At the ωB97X-D3(BJ) level, the protolytic elimination of HCl from PtCl₂(CO)₂ + H₂O₂ to form Pt(OOH)Cl(CO)₂ in the gas phase shows an entropy of activation at 298 K with respect to the free reactants (singlet channel, 1 bar standard state) of -171.6 J/(mol K) and a ΔZPE‡ (singlet, relative to separated reactants) of 5.8 kJ/mol.
According to binary-encounter-Bethe (BEB) theory on G0W0 levels//ωB97X-D3(BJ), gaseous Zn(O2CH) (name: (formato)zinc) (remark: this method missed its lab check) has a peak total electron-impact ionisation cross-section of 8.15 Å².
According to r2SCAN ΔSCF, an In atom (with a share of the trapped electrons; neighbours O at 2.15, 2.28, 2.38 and 2.41 Å; nearest metal In at 3.02 Å; 3.02 Å from the defect) at interstitial H (charge -1; as a hydroxyl; nearest metals In at 2.8 Å, In at 2.8 Å, In at 3.0 Å, In at 3.0 Å and In at 3.2 Å) in a-In-Ga-O (cation ratio In:Ga = 2:1) (remark: not checked against measurements; a learned potential made the glass; metals trap two of the electrons, and in HSE06 such forms are almost never as stable as charge +1; includes a lasting rearrangement of the glass; without the cell's charged background, about 0.2 eV higher per unit of positive charge) has an In 3d BE shift vs. mean In BE of the defect-free film of -0.38 eV.
According to rev-vdW-DF2, a bilayer of GaSe-type Ga2SSe (S-Ga-Ga-Se from the bottom) on HfS2 in AbC BaaB stacking (stacking written from the bottom layer up, anion sites capitalized, lattice mismatch fully accommodated by strain) (remark: not checked against measurements; sensitive to the choice of valence shells) has an energy relative to AbC AccA stacking of 10.15 meV per unit cell and a vertical separation between the closest atomic planes of neighboring layers of 3.092 Å.
At the r2SCAN on r2SCAN+rVV10 geometries level, the reaction Si-O + H2S → Si-SH + H-O of one molecule with one Si-O bond in amorphous Si₄₀O₄₀N₁₈C₁₀H₁₄ cell representing SiOCN with 11 at.% H (for one 1.63 Å Si–O bond chosen for its low-energy transition state, attacked Si coordinated by 4 O, leaving O by 2 Si, Si–O–Si angle 156°) (remark: barely checked against measurements; the glass is a bond-switching model; probably about 0.2 eV too low, to judge by coupled cluster on molecules) shows an E_TS (vs. free gas + empty glass) of 1.32 eV and an E_a (from the molecule's lowest state next to the bond) of 1.57 eV.
At the PBEsol on HSE06 geometries level, the aluminum–vacancy pair (AlC–VC) in C (space group Fd3̄m) (charge 0, spin 1/2, about Cs symmetry, nucleus: C with 3 C at 1.51 to 1.53 Å and 1 Al at 1.98 Å, 4.04 Å from the atom with the most spin) shows an A_iso(¹³C) of 53.7 MHz, a b(¹³C) (where A∥ = a + 2b) of 18.5 MHz and an integrated spin magnetization in the atom's Voronoi volume of 0.162 electrons.
According to r2SCAN+rVV10, the reaction O-Mn(C5H5)* + H2S → O-Mn(SH)* + CpH (co-reactant's ligand exchange; following O-H* + MnCp2 → O-Mn(C5H5)* + CpH; the grafted Mn is bonded to one O and one OH of the surface) on α-cristobalite SiO₂(101) with 4.9 Q3 silanols (single Si-OH) per nm² (surface supercell of 1.63 nm²) (remark: the reference surface isn't in its lowest form; the reference surface relaxed to a lower form) has a d_Mn-S (new bond, final state) of 2.31 Å.
At the CCSD(T)//ωB97X-D3(BJ) level, the gas-phase ion-pair formation e⁻ + SnCl2(NHMe2) → SnCl(NHMe2)⁺ + Cl⁻ + e⁻ (remark: not checked against measurements) shows a thermochemical reaction threshold ΔE(0 K) of 6.63 eV.
According to r2SCAN on r2SCAN+rVV10 geometries, a C atom (in C4H12NSi; bonded to 2 H, N and C; one of 2 alike) of the adsorbed product of the step O-H* + SiH2(NEt2)2 → O-SiH2(NEt2)* + HNEt2 on monoclinic HfO₂(1̄11) hydroxylated to 2.3 bridged and 2.3 terminal OH groups/nm² (coverage = 0.76/nm2) (remark: the product may have lower forms) has a Bader atomic charge q(C) in the electronic ground state of 0.28 e, a final-state partial charge on C from Bader analysis, including the charge of the core hole of -0.80 e, a Bader electrons gained by the adsorbate upon core-hole creation (overestimates the charge transfer) of 0.13 and a spread of initial-state C 1s binding-energy shifts over like sites (maximum minus minimum) of 0.08 eV.
According to RPBE, a 2-atom nickel nucleus on the clean TiC(100) surface (most stable structure located, not reacted with the substrate) (remark: the same calculation in r2SCAN+rVV10 missed its lab check) has a per-atom dissociation energy of the supported cluster into isolated adatoms of 0.32 eV, a reaction energy for cluster(N) → cluster(N−1) + isolated adatom, all adsorbed of 0.64 eV, a formation energy per atom with respect to bulk metal of 0.99 eV and a per-atom atomization energy of the supported cluster, to free atoms and the bare surface of 3.15 eV.
At the ωB97M-V/C-PCM//B3LYP-D4 level, hydrolytic W–N bond cleavage with H₃O⁺ in acidic aqueous solution (oxidised tungsten nitride surface modelled as a WO₂(OH)-NHWO₂OH cluster) (3 more waters included explicitly, 1 mol dm⁻³ etchant, proceeds by hydrolysis) (remark: this method missed its lab check; the metal has fewer neighbors than in many solids, so may react far more easily than its film; the metal may hold too few waters; ωB97M-V's barriers on metals are below measured ones; forms with a further bridge, which can be much lower, were left out) shows a largest free energy barrier at 25 °C measured from the reactants or any preceding minimum of 53.0 kJ/mol and a log10(k_Eyring/s⁻¹) per bond at 25 °C with 1 mol/L etchant of 3.5.
At the HSE06-D3(BJ)//r2SCAN+rVV10 level, the reaction NH3(g) + CH3* → NH2* + CH4(g) (exchange with a surface group; the molecule's H atom bonds to the surface group's C atom, and the rest of the molecule stays on the surface) at a surface Ga atom on otherwise clean GaN(101̄0) surface with a lone Mg atom in the nearest same-kind top site that isn't bonded to the site (H adsorbed on a neighbouring N atom, 1.32 nm² slab cell) (remark: not checked against measurements) shows an E_ads before reaction (negative = bound) of -1.62 eV, a net reaction energy including product desorption, from separated reactants to separated products of -0.45 eV, a reaction energy from separated reactants to adsorbed products, before desorption of -0.88 eV and a desorption energy of the gas-phase product of 0.43 eV.
At the r2SCAN meta-GGA level, a beryllium–chlorine defect pair (BeSi–ClC) in 4H-SiC (4H polytype, charge -1, on the Si site with 4 C at 1.88 to 1.89 Å and the C site with 4 Si at 1.88 to 1.90 Å, atom: Be with 3 C at 1.81 Å and 1 Cl at 2.22 Å, part of the defect) shows a ground-state q_Bader(Be) of 1.64 e.
At the HSE06-D3(BJ)//r2SCAN+rVV10 level, the reaction Zr(CF3COO)2* + F* + CF3COOH(g) → Zr(CF3COO)3* + HF(g) at a top Zr atom (originally bonded to 6 F; already out on the surface, 6.4 Å from its lattice site) on surface-fluorinated monoclinic ZrO₂(1̄11) (F coverage: 18.0 atoms/nm²) (1.33 nm² supercell with the surface rebuilt) (remark: not checked against measurements; includes a rearrangement of the surface; the surface has many rebuilt forms, and lower ones may exist; the surface is metastable, as it has a lower form) shows a reaction energy of the ligand's uptake of -0.34 eV.
At the r2SCAN+rVV10//rev-vdW-DF2 level, the reaction vtms* → Si(CH3)3* + CH2CH* on Al/Cu-terminated η2-CuAl(001) (axes b < c < a) (vtms: vinyltrimethylsilane, SiC5H12) (remark: the same calculation in rev-vdW-DF2 missed its lab check) shows a forward barrier E_a,fwd, referenced to the adsorbed reactant of 1.77 eV and a transition-state energy referenced to the vapor-phase reactant of 0.10 eV.
At the TASK level, an O vacancy with 2 La in place of 2 Hf beside it near the interface of orthorhombic HfO2(100) on amorphous SiO2 (0.3 Å into the orthorhombic HfO2 from interface 1) (remark: one site in one model; the same calculation in HSE06 missed its lab check) shows a trap level E_t(0/-2) referenced to E_V of orthorhombic HfO₂ of 4.57 eV.